Simulation summary

[DFT (LDA)] 3C-SiC: energy relative to the R3m phase = 0.06 meV/atom